bare Ru(0001), reaction [C6H6N]* + Si(OH)(OtBu)3 → OH* + [C6H6N]Si(OtBu)3* (Si(OH)(OtBu)3 = tris(tert-butoxy)(hydroxy)silane) at a full inhibitor layer of aniline (bound by aniline → C6H6N* + ½ H2; 1.9 per nm²), 1.57 nm² cell
functional: r2SCAN+rVV10
remark: an unconfirmed saddle
Bader charge of the reacting Ru atom at the transition state: 0.22 e
Bader charge of the reacting N atom at the transition state: -1.44 e
Bader charge of the reacting Si atom at the transition state: 3.29 e
Bader charge of the reacting O atom at the transition state: -1.18 e

AlN(0001), with NH2 on three in four of the top Al atoms and NH3 on the rest, carrying the product of Ru(PhEt)(Et-chd) → Ru(PhEt)* + Et-chd, reaction Ru(PhEt)* + H2 → Ru(H2)* + PhEt (with the co-reactant's H-H bond parted), supercell area of 1.00 nm²
functional: r2SCAN+rVV10
remark: the polar slab has an unscreened field; the precursor's own reaction is doubtful
Bader charge of the reacting Ru atom at the transition state: 0.42 e

amorphous MoO3 with 4.1 OH per nm² (a model of molybdenum's native oxide), carrying the product of O-H* + Ru(acac)3 → O-Ru(acac)2* + Hacac, reaction Ru(acac)2* + H2 → RuH(acac)* + Hacac, 1.46 nm² cell
functional: r2SCAN+rVV10
remark: one patch of a glass that a learned potential made; the precursor's own reaction is doubtful
Bader charge of the reacting Ru atom at the transition state: 1.75 e

TiN(111), with a full layer of O in the places of the next N, and H on one O in three, carrying the product of O-H* + Ru(tmm)(CO)3 → O-Ru(CO)3(tmm·H)*, reaction Ru(CO)3(tmm·H)* + H2 → RuH(CO)3* + tmm·H2, supercell area of 0.93 nm²
functional: r2SCAN+rVV10
remark: the precursor's own reaction is doubtful; the reference surface relaxed to a lower form
Bader charge of the reacting Ru atom at the transition state: 0.77 e
Bader charge of the reacting C atom at the transition state: -0.09 e